First-principles data

Crystal; Space group; Case; Theory; Remark; net magnetization [μB/atom]
Na3RuF7; Cm; on the lattice of Ag3RuF7; r2SCAN meta-GGA; -; 0.2
Mn3S2Se; P63mc; -; DFT-LDA; -; 2.4
V2Pt2S6TeSe; Cm; on the lattice of Nb2Pt2S6TeSe; HSEsol; -; 0.2
AgCrTe2; R-3m; -; DFT-LDA; -; 0.8
CoCrS2Br2; -; 2D sheet, uniaxial strain εxx = -1%, x ∥ shortest lattice vector; HSE06 hybrid DFT; -; 0.5
FeCu2Co2Pt4; Cm; -; BEEF-vdW; -; 0.9
TiV2CrC4; R3m; with the lattice vectors of ZrV2CrC4; EV93; -; 0.2
α-NiMoO4; C2/m; (100)-plane biaxial strain: +1.6%; BLYP; -; 0.3
FePt3Ni12; P4/mmm; pressure: 6 GPa; DFT (PBEsol); -; 0.7
C6H18Cr2N12; R-3; at 2 GPa; rVV10; -; 0.2
ScCu2TaO6; R3; -; PBEsol+SOC; doubtful; 0.2
VMoS2Se2; R3m; (0001)-plane biaxial strain: -0.8%; r2SCAN+D3(BJ); -; 0.2